Task: estimate the PBE result for a slab cut parallel to the (001) plane of TaC (tantalum carbide) (approximately 11 Å thick, with Ti on the outermost Ta sites).
Answer: mean NN distance 2.159 Å, height difference Δz between the highest and lowest atoms 8.885 Å and distance from a substituted site to the nearest host atom in the film 2.083 Å

Q: What does PBE give for a neutral Ti-on-Be antisite (TiBe) in TiBeB (P6̄m2, no. 187) (relative to the pure elements, supercell of 24 atoms)?
A: The formation enthalpy is 3.16 eV.

Q: What does PBEsol give for a two-dimensional crystal of SnHfS₄?
A: The calculated band gap is 0.27 eV.

Q: What does PBEsol give for In₂CTe (R3m, no. 160)?
A: The atomic volume is 24.3 Å3/atom.